Computed values

| crystal | space group | system | method | result |
|---|---|---|---|---|
| monoclinic Zr4Hf4CN | C2/m | - | BEEF-vdW | E_f -0.56 eV/atom |
| (110)-oriented tetragonal Cd2SPo surface | I-42d | film 4.4 angstroms in thickness | HSE06 | theoretical Eg^dir 2.645 eV |
| (11-20)-oriented rhombohedral Al3InP2Sb2 surface | R3m | film 4.2 angstroms in thickness | r2SCAN | conduction band minimum below the vacuum level 3.62 eV |
| monoclinic AlB3N3As | Pm | - | r2SCAN | length of lattice vector a 5.022 Å; unit cell dimension b 2.685 Å; length of lattice vector c 6.116 Å |
| (001)-oriented monoclinic ZnIrCa4 surface | C2/c | film 11.0 angstroms in thickness | HSE06 | electron work function 2.90 eV |
| orthorhombic Ga4InAs2Sb3 | F222 | Ge at the Ga position (site 2 of 2), sublattice concentration 1/12 | r²SCAN+rVV10 | substitution energy 1.24 eV |
| tetragonal Ni3PdPtFe3 | P4mm | - | PBEsol+DMFT | highest long-lived on-site d-electron moment in the paramagnetic (PM) phase 2.644 Bohr magnetons; highest instantaneous on-site magnetic moment of the d electrons 2.832 Bohr magnetons |
| (001)-oriented tetragonal NiCo2 surface | I4_1/amd | film 10.3 angstroms in thickness | BEEF-vdW | electron work function 4.85 eV |